First-principles data

HSE06 predicts that PbGeSiN₄ (Imma, #74) has a calculated band gap of 1.26 eV.
HSE06 predicts that the cesium sodium zinc fluoride Cs₂NaZnF₆ (Fm-3m, #225) (at 8 GPa) has a lowest ω_opt(Γ) (< 0 if imaginary) of -306.3 cm-1.
optB86b-vdW predicts that the magnesium zinc telluride Mg₂Zn₃Te₅ (I-4m2, #119) (remark: doubtful: it includes the strain energy of another functional's geometry) has a formation enthalpy of -0.58 eV per atom.
PBEsol predicts that the silver zinc aluminum oxide AgZn₂AlO₄ (I-42m, #121) (remark: doubtful: the gap is so narrow that the bands may be inverted) has a harmonic average of the effective mass of holes over crystal directions of 2.294 m0.
HSEsol predicts that the hafnium nickel silicide HfNi₂Si₂ (I4/mmm, #139) (at 10 GPa) has a V/N of 12.5 Å^3/atom.
MACE-MPA-0+D3(BJ) (machine-learned potential) gives the indium zinc tin nitride In₂ZnSnN₄ (Pm, #6) an arithmetic mean of the Voigt and Reuss shear moduli of 53.56 GPa, an E_VRH of 141.3 GPa, a Poisson's ratio (Hill) of 0.319, a longitudinal wave speed cL in a polycrystal of 5.516 km s⁻¹, a transverse elastic wave velocity in the polycrystal of 2.845 km s⁻¹ and a Debye temperature derived from elastic moduli of 386.9 K.
LDA gives the aluminum gallium selenide AlGaSe₂ (Cm, #8) an electron band mass of 0.27 m0.
GW (G0W0 from PBEsol) predicts that the barium niobium oxide Ba₂Nb₂O₇ (C2/m, #12) (+1.5% uniaxial strain along [010]) has a calculated band gap of 5.75 eV.
r2SCAN gives the lanthanum yttrium molybdenum nitride LaYMo₂N₆ (Amm2, #38) a V/N of 14.4 Å^3/atom.
PET-OMAD-S (machine-learned potential) predicts that the gold indium sulfide AuInS₂ (P-4m2, #115) has a formation enthalpy of -0.27 eV per atom.
HSE06 gives the Eu-Pd-Zn-Al compound EuPdZnAl₂ (Fmm2, #42) a net magnetization of 1.44 μ_B/atom.
r2SCAN predicts that Ca₂CN₂I₂ (C2/m, #12) (remark: without LO-TO splitting) has a top zone-centre optical mode of 2078 cm-1.
r2SCAN+SOC gives the zirconium tantalum titanium silicide ZrTaTi₂Si₄ (Pm, #6) a V/N of 15.6 Å^3/atom.
r2SCAN+rVV10 predicts that K4Na2AsSb (P-6m2) has a V/N of 34.3 Å^3/atom.
r2SCAN gives the Y-In-Al compound YIn₂Al (P4/mmm, #123) a length of lattice vector a of 4.478 Å, a cell length c of 4.543 Å, a crystal density of 6.298 g cm⁻³ and an avg. NN distance rNN of 3.166 Å.
HSE06 gives the scandium indium yttrium nitride Sc₂In₂YN₅ (R3m, #160) a calculated band gap of 2.24 eV.